DFT results

* single O atom inserted into amorphous W4N, single cell, highest saddle point on the lowest-barrier percolation path, W neighbors at 1.91, 1.99 and 2.04 Å, no ZPE correction: RPBE on rescaled r2SCAN geometries (remark: not checked against measurements; for H in metallic glasses such barriers are mostly above the measured ones; a learned potential made the glass) activation energy Qp for permeation from gaseous triplet O2 on a per-atom basis -0.12 eV, diffusion activation energy 2.26 eV
* an extra O atom in amorphous Mo2C, in one cell, at the highest saddle of the easiest endless path, with nearby atoms Mo 1.96, Mo 1.99, Mo 2.16, C 2.24, Mo 2.40 Å away, without zero-point energy: PBEsol on rescaled r2SCAN geometries (remark: not checked against measurements; for H in metallic glasses such barriers are mostly above the measured ones; a learned potential made the glass) activation energy Qp for permeation from gaseous triplet O2 on a per-atom basis 0.11 eV, diffusion activation energy 2.60 eV
* single N atom inserted into amorphous W2N, single cell, highest saddle point on the lowest-barrier percolation path, W neighbors at 1.91, 1.92 and 2.00 Å, no ZPE correction: RPBE on rescaled r2SCAN geometries (remark: not checked against measurements; the glass itself settled at a saddle, which makes this unsure; exchange with the host's own atoms wasn't searched, and may be easier; for H in metallic glasses such barriers are mostly above the measured ones; a learned potential made the glass) permeation activation energy (per atom, referenced to gas-phase N2) 2.21 eV
* single O atom inserted into amorphous Ru70Ta30, in one cell, at the highest saddle of the easiest endless path, with nearby atoms Ta 1.96, Ta 1.97, Ru 2.12 Å away, without zero-point energy: DFT-r2SCAN (remark: not checked against measurements; for H in metallic glasses such barriers are mostly above the measured ones; a learned potential made the glass) activation energy Qp for permeation from gaseous triplet O2 on a per-atom basis -0.74 eV, diffusion activation energy 1.68 eV